First-principles data

| Formula | Space group | Case | Functional | Remark | Result |
|---|---|---|---|---|---|
| In7S10 | No. 155 | - | r2SCAN and r2SCAN+rVV10 | signs depend on the cell's orientation | EO coefficient r41 -1.38 pm/V; EO coefficient r11 -0.44 pm/V |
| AsBiCa4O | No. 107 | - | r²SCAN | - | O c-axis RMS displacement at 298 K 0.108 Å; root-mean-square displacement of oxygen perpendicular to the c axis at 298 K 0.080 Å |
| ZrWO4 | I41/amd | at 600 K | r2SCAN+U | - | lattice contribution to the thermal conductivity along a within one grain of size 100 nm 6.1 W m⁻¹ K⁻¹; intragranular κ_lat along the b axis (grain size 100 nm) 6.1 W m⁻¹ K⁻¹; c-axis lattice thermal conductivity of a single 100 nm grain 6.3 W m⁻¹ K⁻¹ |
| La3O6Sc | No. 36 | absolute temperature 300 K | r²SCAN | - | lattice contribution to the thermal conductivity along a within one grain of size 100 nm 1.9 W m⁻¹ K⁻¹; intragranular κ_lat along the b axis (grain size 100 nm) 1.6 W m⁻¹ K⁻¹; c-axis lattice thermal conductivity of a single 100 nm grain 2.5 W m⁻¹ K⁻¹ |
| ordered Mg0.25Cd0.75Te | No. 215 | holes | PBEsol on HSE06 bands+SOC | - | total DOS mass m_d* at T = 300 K 0.95 mₑ; effective density of states (300 K) 2.3 ×10¹⁹ per cm³; modelled thermopower at 300 K for a carrier density of 1 × 10¹⁸ cm⁻³ 470 uV/K; modelled peak thermoelectric power factor at 300 K 12 μW/(cm K²); high-frequency dielectric constant 6.50; static dielectric constant ε_0 9.3 |
| Ag3P11 | Cm | - | r²SCAN | - | energy of the nonpolar reference structure relative to the polar phase 168 meV/atom |
| B6Ba7O18Pd | No. 148 | absolute temperature 300 K | r²SCAN | - | lattice thermal conductivity (k_L) 1.4 W m⁻¹ K⁻¹; lattice thermal conductivity κ_pure of isotopically pure material 1.4 W m⁻¹ K⁻¹; κ_ph with boundary scattering for 100 nm grains 1.2 W m⁻¹ K⁻¹; thermal diffusivity of the lattice 0.71 mm²/s; isochoric heat capacity per unit volume 1.96 MJ/(m³ K); specific-heat-weighted anharmonic phonon linewidth in percent of frequency 2.8 |
| Cr2Na2S6Ti | No. 12 | absolute temperature 300 K | r²SCAN | - | lattice contribution to the thermal conductivity along a within one grain of size 100 nm 3.4 W m⁻¹ K⁻¹; intragranular κ_lat along the b axis (grain size 100 nm) 3.0 W m⁻¹ K⁻¹; c-axis lattice thermal conductivity of a single 100 nm grain 1.3 W m⁻¹ K⁻¹ |
| AlCu2GaO4 | No. 164 | - | HSE | - | high-frequency dielectric constant 4.67; index of refraction (n) 2.16; Δn 0.249; reflectance R (hν < E_g) 0.135; electronic polarisability 10.9 Å³ per formula unit |
| Sr2HfSnO6 | P21/c | electrons | r2SCAN+SOC | - | highest power factor normalised by the relaxation time at 300 K 8.1 ×10¹⁰ W/(m K² s); highest power factor normalised by the relaxation time at 600 K 26 ×10¹⁰ W/(m K² s); highest power factor normalised by the relaxation time at 900 K 46 ×10¹⁰ W/(m K² s) |
| Al2CTa3 | No. 213 | - | r²SCAN | - | superconducting Tc (mu* = 0.10) 0.11 K; superconducting Tc (mu* = 0.16) 0.00 K |
| InSbS | C2/m | electrons | HSE06+SOC | - | Seebeck coefficient S at T = 300 K and doping concentration 1e+18 cm⁻³ -348 uV/K; Seebeck coefficient S at T = 300 K and doping concentration 1e+19 cm⁻³ -164 uV/K; Seebeck coefficient S at T = 300 K and doping concentration 1e+20 cm⁻³ -50 uV/K |
| Au2O16S4Sr | No. 70 | - | HSE | - | high-frequency dielectric constant 2.75; index of refraction (n) 1.66; Δn 0.348; reflectance R (hν < E_g) 0.061; electronic polarisability 32.7 Å³ per formula unit |
| CaCsN3O6 | No. 146 | - | r²SCAN | - | highest lattice vibrational frequency 1384 cm⁻¹; frequency of the highest longitudinal optical (LO) mode at the Γ point 1384 cm⁻¹; arithmetic mean of the phonon frequencies 439 cm⁻¹; Debye characteristic temperature from the first moment of the phonon spectrum 841 K; maximum phonon gap 478 cm⁻¹; ZPE 81.6 meV/atom |
| wurtz-stannite AgCd2GaS4 | - | - | r²SCAN | - | highest lattice vibrational frequency 368 cm⁻¹; frequency of the highest longitudinal optical (LO) mode at the Γ point 368 cm⁻¹; arithmetic mean of the phonon frequencies 183 cm⁻¹; Debye characteristic temperature from the first moment of the phonon spectrum 351 K; maximum phonon gap 54 cm⁻¹; ZPE 34.1 meV/atom |
| Ba3O9Ta2V | No. 164 | - | r2SCAN+U | - | formation energy per atom -3.3 eV atom⁻¹ |